Calculated properties

## cyclo[CCCCH(O)CH] adsorbed on Ru(10-15)
r2SCAN+rVV10//rev-vdW-DF2 results
remark: the same calculation in rev-vdW-DF2 missed its lab check
formation energy (against H2O(g), CH4(g) and H2(g)): 6.31 eV